Calculated properties

Mo3SSe3Te2 (space group Cm), ultrathin sheet, thickness 1 layer | PBE+D3(BJ) | formation enthalpy: -0.5 eV/atom